First-principles data

At the r2SCAN meta-GGA level, Ge3IrNi2 in #65 shows a crystal density of 9.86 g/cc, a cohesive energy of 4.88 eV atom⁻¹ and a density of states at the Fermi energy of 0.406 per eV per atom.

At the r2SCAN+U level, Ca7Cu16O32Zn in #81 shows a crystal density of 5.17 g/cc and a ΔE vs. competing phases of 18 meV/atom.